r2SCAN gives C on Zn's site in zinc-blende ZnSe in F-43m (remark: the spin is unsure) a local magnetic moment on the C atom in charge state -1, within its PAW sphere of 0.10 μ_B.